Calculated properties

| Compound | Space group | System | Method | Remark | Density of states within about 0.4 eV of the Fermi energy [states/eV per atom] |
|---|---|---|---|---|---|
| MoNb4HfN6 | R3, No. 146 | Hf-site Bi (BiHf), sublattice concentration 1/4 | r2SCAN | - | 0.203 |
| Ti3Se4 | P6_3/m, No. 176 | Ti-site Hf (HfTi), sublattice concentration 1/12 | r2SCAN | doubtful: the average over energy may be far from the value at the Fermi level itself, and can even change the other way | 0.588 |